PBEsol gives a neutral vacancy on the tantalum sublattice in rock-salt tantalum carbide [Fm-3m] (32-atom supercell, Ta-rich conditions) (remark: doubtful) a formation enthalpy of 4.31 eV.
r2SCAN+rVV10 predicts that a Ti2Ag(0 0 1) slab [I4/mmm] (11.9 Å thin film) has a DOS near EF (about ±0.2 eV) of 1.469 states/eV per atom.
LDA+SOC gives a sheet of CdI2-type MgI2 [P-3m1] (2 layers) an ionization energy of 6.18 eV.
r2SCAN+rVV10 gives CuCdHfSnO6 [R3] a net magnetic moment μ of 0.10 μ_B/atom.
PBE predicts that HfZrTi6O16 [P1] has a calculated density of 4.536 g/cc, a lattice constant a of 5.673 Å, a b of 7.744 Å, a c lattice constant of 7.893 Å, an avg. distance from Hf to its 6 NNs of 2.070 Å and an avg. distance from Zr to its 6 NNs of 2.080 Å.
PBEsol gives carbon on the nitrogen site (next to 4 Ga) in InGa4N5 [I-4] (1 of 15 replaced) (remark: doubtful) a total spin moment ms of the cell of 0.154 μB and a highest spin magnetic moment among all atomic sites of 0.027 μB.
revPBE gives a MnP-type iridium monosilicide(0 0 1) slab [Pnma] (12.6 Å thin film) a DOS near EF (about ±0.2 eV) of 0.468 states/eV per atom.
PBEsol predicts that InGa4As5 [I-4] has a Hill-averaged shear modulus GH of 38.95 GPa, a Hill-averaged Young's modulus of 97.72 GPa, a C11 of 110.3 GPa and a C12 of 39.95 GPa.